Calculated properties

Formula, Case, Theory, Remark, C_Q (e²qQ/h) of ⁷¹Ga [MHz]
a-InGaZnO4 at a low density of 4.75 g/cm³, "Ga atom (bonded to 4 O; 3.99 Å from the defect) at an O vacancy (charge +2; the missing O was bonded to 1 Ga and 2 Zn; nearest metals Ga at 2.5 Å, Zn at 2.8 Å, Zn at 2.9 Å, In at 3.0 Å and Ga at 3.7 Å)", LAK on r2SCAN geometries, such values missed their lab check; a learned potential made the glass, 12.2